{"compound": "Ni5AlP2", "space_group": "No. 71", "method": "r2SCAN", "zz component of the Al electric-field-gradient tensor in its principal axis system [×10²¹ V/m²]": 2.32, "electric field gradient asymmetry η at the aluminum nucleus": 0.02, "absolute value of the nuclear quadrupole coupling constant of aluminum [MHz]": 8.21, "highest nuclear quadrupole resonance frequency of aluminum [MHz]": 2.46, "zz component of the P electric-field-gradient tensor in its principal axis system [×10²¹ V/m²]": -4.72, "electric field gradient asymmetry η at the phosphorus nucleus": 0.13}
{"compound": "TiVBi", "space_group": "I4/mmm", "method": "r²SCAN+rVV10", "formation energy per atom [eV atom⁻¹]": -0.06}